{"formula": "YZn on diamond(001)", "xc": "r2SCAN with HSE06 band edges", "remark": "this method failed its lab check", "n-type SBH [eV]": 4.71, "p-type SBH [eV]": 0.58}
{"formula": "Sr on amorphous HfSiO4", "xc": "r2SCAN with HSE06 band edges", "remark": "a learned potential made the glass; doubtful", "p-type SBH [eV]": 5.153}
{"formula": "Ce(001) on TiO2(100) (rutile structure)", "xc": "r2SCAN+rVV10", "interfacial distance [Å]": 1.33}
{"formula": "Fm-3m Pt(111) on P3121 AlAsO4(0001)", "xc": "r2SCAN+rVV10", "closest atomic contact across the interface [Å]": 2.08, "interfacial dipole energy [eV]": 0.80}